crystal & case & method & remark & result \\
\hline
amorphous Ga-Zn-O with Ga:Zn = 5:1 & Ga atom (bonded to 4 O; to 5 O without the defect; 2.25 Å from the defect) at an O vacancy (charge 0; the missing O was bonded to 3 Ga; nearest metals Ga at 1.6 Å, Ga at 1.7 Å, Ga at 2.3 Å, Ga at 3.2 Å and Ga at 3.3 Å) & r2SCAN & such values missed their lab check; a learned potential made the glass; includes a lasting rearrangement of the glass & quadrupole coupling C_Q of ⁷¹Ga 28.7 MHz; field-gradient asymmetry η 0.63 \\
amorphous In-Ga-O with In:Ga = 1:5 & Ga atom (bonded to 4 O; 3.70 Å from the defect) at interstitial H (charge -1; as H on metal; nearest metals Ga at 1.6 Å, In at 2.1 Å, Ga at 3.0 Å, Ga at 3.0 Å and Ga at 3.3 Å) & HSE06 on r2SCAN geometries & such values missed their lab check; a learned potential made the glass; usually not the lowest form at this charge & quadrupole coupling C_Q of ⁷¹Ga 29.9 MHz \\
amorphous Ga2O3 & Ga atom (bonded to 5 O; 3.30 Å from the defect) at an O vacancy holding two H (charge 0; as two H on metals; the missing O was bonded to 3 Ga; nearest metals Ga at 1.8 Å, Ga at 1.9 Å, Ga at 2.0 Å, Ga at 2.8 Å and Ga at 3.2 Å) & r2SCAN & such values missed their lab check; a learned potential made the glass & quadrupole coupling C_Q of ⁷¹Ga -11.7 MHz; field-gradient asymmetry η 0.57 \\